Simulation summary

GaIr$_2$Ca$_2$Si in P4mm, tetragonal was studied in r²SCAN, where its density of electronic states g(E) within roughly 0.2 eV on either side of the Fermi level equals 0.426 states/eV per atom, its orientationally averaged unscreened plasma frequency equals 3.039 eV, its in-plane Drude plasma frequency equals 3.243 eV, its c-axis Drude plasma frequency equals 2.584 eV, its orientationally averaged ρλ figure of merit equals 22.00 10⁻¹⁶ Ω m² and its basal-plane resistivity scaling figure of merit (ρ$_{0λ}$) equals 19.77 10⁻¹⁶ Ω m².
Within r²SCAN, CuVZr in Imma, orthorhombic (remark: doubtful: a missing or small moment may come from starting with too little spin, or none) is found to have a density of electronic states g(E) within roughly 0.2 eV on either side of the Fermi level of 1.468 states/eV per atom, an orientationally averaged unscreened plasma frequency of 3.452 eV and an orientationally averaged ρλ figure of merit of 9.572 10⁻¹⁶ Ω m².